{"compound": "CsF3 (cesium trifluoride)", "space_group": "#205", "method": "r2SCAN with independent particles and HSE06's gap, where absorption reaches 1 per μm", "photon energy at which the absorption coefficient reaches 1 μm⁻¹ [eV]": 4.58}
{"compound": "AsTeI", "space_group": "P21/m", "system": "gap: HSE06, wavelength: 589, thickness: 500", "method": "r2SCAN+D4 with independent particles and HSE06's gap, where absorption reaches 1 per μm", "photon energy at which the absorption coefficient reaches 1 μm⁻¹ [eV]": 1.38}
{"compound": "Sr2AgPI2", "space_group": "#194", "method": "r2SCAN+rVV10 with independent particles and HSE06's gap, where absorption reaches 1 per μm", "photon energy at which the absorption coefficient reaches 1 μm⁻¹ [eV]": 1.70}
{"compound": "AgNbMoO6", "space_group": "Ima2", "method": "r2SCAN with independent particles and HSE06's gap, where absorption reaches 1 per μm", "remark": "by direct transitions alone, 0.13 eV above the indirect gap", "photon energy at which the absorption coefficient reaches 1 μm⁻¹ [eV]": 3.72}
{"compound": "CsRbS", "space_group": "#62", "system": "gap: HSE06, wavelength: 589, thickness: 500", "method": "r2SCAN+rVV10 with independent particles and HSE06's gap, where absorption reaches 1 per μm", "photon energy at which the absorption coefficient reaches 1 μm⁻¹ [eV]": 3.62}
{"compound": "Hg4SbCl5", "space_group": "P1", "method": "r2SCAN+rVV10 with independent particles and HSE06's gap, where absorption reaches 1 per μm", "remark": "by direct transitions alone, 0.04 eV above the indirect gap", "photon energy at which the absorption coefficient reaches 1 μm⁻¹ [eV]": 1.72}
{"compound": "AgTi2(AsO4)3", "space_group": "#167", "method": "r2SCAN with independent particles and HSE06's gap, where absorption reaches 1 per μm", "photon energy at which the absorption coefficient reaches 1 μm⁻¹ [eV]": 3.62}
{"compound": "ScGaS2", "space_group": "#166", "method": "r2SCAN with independent particles and HSE06's gap, where absorption reaches 1 per μm", "remark": "by direct transitions alone, 1.53 eV above the indirect gap", "photon energy at which the absorption coefficient reaches 1 μm⁻¹ [eV]": 2.39}
{"compound": "LuBO3 (lutetium borate)", "space_group": "#12", "system": "gap: HSE06, wavelength: 400, thickness: 500", "method": "r2SCAN with independent particles and HSE06's gap, where absorption reaches 1 per μm", "remark": "by direct transitions alone, 0.75 eV above the indirect gap", "photon energy at which the absorption coefficient reaches 1 μm⁻¹ [eV]": 6.78}
{"compound": "Lu2CI2", "space_group": "P-3m1", "method": "r2SCAN+D4 with independent particles and r2SCAN+D4's gap, where absorption reaches 1 per μm", "remark": "by direct transitions alone, 0.65 eV above the indirect gap", "photon energy at which the absorption coefficient reaches 1 μm⁻¹ [eV]": 1.34}
{"compound": "Cs3In5Ga4", "space_group": "#119", "method": "r2SCAN with independent particles and r2SCAN's gap, where absorption reaches 1 per μm", "remark": "by direct transitions alone, 0.20 eV above the indirect gap", "photon energy at which the absorption coefficient reaches 1 μm⁻¹ [eV]": 0.51}
{"compound": "Sr8Al12O21Te2", "space_group": "#1", "method": "r2SCAN with independent particles and HSE06's gap, where absorption reaches 1 per μm", "remark": "by direct transitions alone, 0.02 eV above the indirect gap", "photon energy at which the absorption coefficient reaches 1 μm⁻¹ [eV]": 2.30}
{"compound": "CsCdSb", "space_group": "#194", "method": "r2SCAN+rVV10 with independent particles and r2SCAN+rVV10's gap, where absorption reaches 1 per μm", "photon energy at which the absorption coefficient reaches 1 μm⁻¹ [eV]": 0.50}
{"compound": "Rb2PdBr4 (rubidium tetrabromopalladate)", "space_group": "#123", "method": "r2SCAN+rVV10 with independent particles and HSE06's gap, where absorption reaches 1 per μm", "photon energy at which the absorption coefficient reaches 1 μm⁻¹ [eV]": 3.59}
{"compound": "Ag5Hg4P8Cl5", "space_group": "#12", "method": "r2SCAN+rVV10 with independent particles and HSE06's gap, where absorption reaches 1 per μm", "remark": "by direct transitions alone, 0.57 eV above the indirect gap", "photon energy at which the absorption coefficient reaches 1 μm⁻¹ [eV]": 2.53}
{"compound": "Ca2TaN3", "space_group": "#12", "system": "gap: HSE06, wavelength: 589, thickness: 500", "method": "r2SCAN with independent particles and HSE06's gap, where absorption reaches 1 per μm", "remark": "by direct transitions alone, 0.64 eV above the indirect gap", "photon energy at which the absorption coefficient reaches 1 μm⁻¹ [eV]": 2.42}